DFT results

| Crystal | Symmetry | Case | Theory | Remark | Result |
|---|---|---|---|---|---|
| Zr2PtS6 (zirconium platinum sulfide) | P-3m1, #164 | +2% [1-100] uniaxial strain | HSE06+D3 | - | frequency of the lowest Γ-point optical mode (negative values denote imaginary frequencies) 21.22 cm^-1 |
| In2Ga2N3As | Pmm2, #25 | under biaxial strain of +3.6% in the (010) plane, other dimensions fixed | PET-OMAD-S (machine-learned potential) | - | frequency of the lowest Γ-point optical mode (negative values denote imaginary frequencies) 65.28 cm^-1 |
| LaPtSi (lanthanum platinum silicide) | I4_1md, #109 | biaxially strained by -1.5% in the (001) plane | PET-OMat-S (machine-learned potential) | - | frequency of the lowest Γ-point optical mode (negative values denote imaginary frequencies) 67.43 cm^-1 |
| LaYCN2O2 | P3m1, #156 | 20 GPa | HISS+SOC | - | frequency of the lowest Γ-point optical mode (negative values denote imaginary frequencies) 101.8 cm^-1 |
| SrLaAg2As2 | P-3m1 | - | PET-OMat-S (machine-learned potential) | - | frequency of the lowest Γ-point optical mode (negative values denote imaginary frequencies) 46.46 cm^-1 |
| Hg2Mg2STe2Se | Amm2, #38 | - | PET-OMat-S (machine-learned potential) | - | frequency of the lowest Γ-point optical mode (negative values denote imaginary frequencies) 21.33 cm^-1 |
| Ti3Si4C7 | R3m, #160 | biaxially strained by +2% in the (10-10) plane | PBEsol | - | frequency of the lowest Γ-point optical mode (negative values denote imaginary frequencies) 41.40 cm^-1 |
| CdPtSn2O6 (cadmium platinum tin oxide) | Cmmm, #65 | 6 GPa | PBEsol | - | frequency of the lowest Γ-point optical mode (negative values denote imaginary frequencies) 71.20 cm^-1 |
| LiCuHfBr6 (lithium copper hafnium bromide) | R3, #146 | strained +1.5% in shear between [1-100] and [0001] | PET-OMat-S+D3(BJ) (machine-learned potential) | - | frequency of the lowest Γ-point optical mode (negative values denote imaginary frequencies) 47.28 cm^-1 |
| HfZr2C3 (hafnium zirconium carbide) | P3m1, #156 | biaxially strained by +1.6% in the (0001) plane | PBEsol | - | frequency of the lowest Γ-point optical mode (negative values denote imaginary frequencies) 80.56 cm^-1 |
| Sr3PtO4 | I4/mmm | - | PBEsol | - | frequency of the lowest Γ-point optical mode (negative values denote imaginary frequencies) 26.77 cm^-1; orientationally averaged electronic relative permittivity ε_r,∞ 5.019; static refractive index n(0) averaged over directions 2.240; refractive index difference n_e − n_o -0.198 |
| Bi2CrAlO6 (bismuth chromium aluminum oxide) | R3, #146 | - | r2SCAN | - | frequency of the lowest Γ-point optical mode (negative values denote imaginary frequencies) 79.72 cm^-1 |
| Ga6N2P3As | P3m1, #156 | - | MACE-MPA-0 (machine-learned potential) | - | frequency of the lowest Γ-point optical mode (negative values denote imaginary frequencies) 40.42 cm^-1 |
| ZnTiO3 (zinc metatitanate) | Cmc2_1, #36 | - | r2SCAN+D3(BJ) | - | frequency of the lowest Γ-point optical mode (negative values denote imaginary frequencies) 52.07 cm^-1; orientationally averaged electronic relative permittivity ε_r,∞ 5.508; static refractive index n(0) averaged over directions 2.347 |
| MnSnF6 (manganese tin fluoride) | P-1, #2 | - | HSE06 | not the ground state | frequency of the lowest Γ-point optical mode (negative values denote imaginary frequencies) 53.88 cm^-1 |
| ZrTe2 (zirconium ditelluride) | R-3m, #166 | biaxially strained by +0.5% in the (0001) plane | LDA | - | frequency of the lowest Γ-point optical mode (negative values denote imaginary frequencies) 101.0 cm^-1 |